Calculated properties

One H2O molecule in HfAl2O5 with an amorphous structure (energetically preferred site in one glass model, centered 2.26 Å from the nearest atom of the unperturbed network, closest approach H–O at 1.36 Å, guest at rest) was studied in r²SCAN+rVV10 (remark: a learned potential made the glass; for the intact gas, which may also react with the glass), where its highest harmonic vibrational wavenumber of the guest in the rigid glass equals 3280 cm^-1, its ω_harm of the guest (2nd highest mode, fixed host) equals 1720 cm^-1, its harmonic wavenumber ν̃ of the 3rd highest guest mode in a rigid glass matrix equals 1270 cm^-1, its 4th highest harmonic frequency of the guest (host atoms fixed) equals 1230 cm^-1, its 5th highest harmonic frequency of the guest (host atoms fixed) equals 1080 cm^-1 and its 6th highest harmonic frequency of the guest (host atoms fixed) equals 850 cm^-1.
The reaction Al* + 3 F* + 3 HI(g) → Al vacancy + AlI3(g) + 3 HF(g) at a top Al atom (originally bonded to 3 F and 3 O) on fluorine-passivated α-Al2O3(0001) with 10.2 fluorine atoms per nm² (rebuilt surface, 1.37 nm² simulation cell) was studied in r²SCAN+rVV10 (remark: this method missed its lab check on which materials etch; the starting site has a lower form; the surface has many rebuilt forms, and lower ones may exist), where its overall reaction energy, normalised to the number of atoms removed equals 5.68 eV.
the reaction Al(CH3)2Cl2* → Al(CH3)Cl2* + CH3* on Al-terminated Al3Ti(110) was studied in harmonic transition-state theory on RPBE//rev-vdW-DF2, where its log10 of the forward rate coefficient in s⁻¹ at 200 °C equals 3.3, its log10 of the forward rate coefficient in s⁻¹ at 300 °C equals 5.0, its log10 of the forward rate coefficient in s⁻¹ at 400 °C equals 6.3 and its log10 of the reverse rate constant in s⁻¹ at 300 °C, per site at unit coverages equals 3.2.
Within r²SCAN, Sn migration by the interstitial mechanism in 4H-SiC [P63mc] (path: the lowest for long-range travel within one plane, charge 0) (remark: depends on the cell's size; not checked against measurements) is found to have a lowest principal value of the elastic dipole difference, saddle point minus orientation-averaged ground state (positive = expansive) of -19.1 eV, an intermediate principal component of the activation elastic dipole, saddle point minus orientation-averaged ground state (positive if it expands the crystal) of -12.3 eV and a highest principal value of the activation elastic dipole tensor (saddle point minus orientation-averaged ground state, positive for expansion) of 33.9 eV.
BH overlayer on Pt(111) (surface cell area 1.29 nm²) was studied in rev-vdW-DF2, where its work function at a coverage of 0.8 per nm² equals 5.91 eV, its mean atoms-in-molecules (Bader) net charge per adsorbate at 0.8 per square nanometre equals 0.50 e, its work function at a coverage of 2.3 per nm² equals 5.83 eV, its mean atoms-in-molecules (Bader) net charge per adsorbate at 2.3 per square nanometre equals 0.51 e, its work function at a coverage of 4.7 per nm² equals 5.71 eV and its mean atoms-in-molecules (Bader) net charge per adsorbate at 4.7 per square nanometre equals 0.51 e.
Within PBEsol + harmonic transition-state theory on rescaled r²SCAN geometries and vibrations, O diffusing interstitially in Nb [Im-3m, No. 229] (O2 pressure of 1 bar, dilute limit assumed, compound phases excluded) (remark: the same calculation in r2SCAN missed its lab check on diffusivities; beyond the dilute limit, so only a formal value) is found to have a base-10 logarithm of the permeability in atoms per meter per second at 100 °C of 56.7, a base-10 logarithm of the permeability in atoms per meter per second at 400 °C of 39.4 and a base-10 logarithm of the permeability in atoms per meter per second at 800 °C of 31.4.
Within PBE0-D3(BJ)//ωB97X-D3(BJ), the gas-phase dissociative ionization e⁻ + SiMeI3 → SiMeI2 + I⁺ + 2 e⁻ (remark: not checked against measurements) is found to have a thermochemical threshold at 0 K of 13.38 eV.
the gas-phase reaction Si(CH3)2(N(CH3)2)2 + Si(O)(OSiH3)3 → Si(CH3)2(N(CH3)2)(N(CH2)(CH3)) + Si(OH)(OSiH3)3 (second reactant: a molecular model of a non-bridging oxygen, which is an Si-O radical; surface modeled: silica) was studied in ωB97M-V//ωB97X-D3(BJ) (remark: not checked against measurements), where its enthalpy of reaction at 298 K equals -130.3 kJ/mol, its Gibbs free energy of reaction at 100 °C and 1 bar equals -132.0 kJ/mol, its Gibbs free energy of reaction at 200 °C and 1 bar equals -133.3 kJ/mol, its Gibbs free energy of reaction at 300 °C and 1 bar equals -134.9 kJ/mol and its Gibbs free energy of reaction at 400 °C and 1 bar equals -136.7 kJ/mol.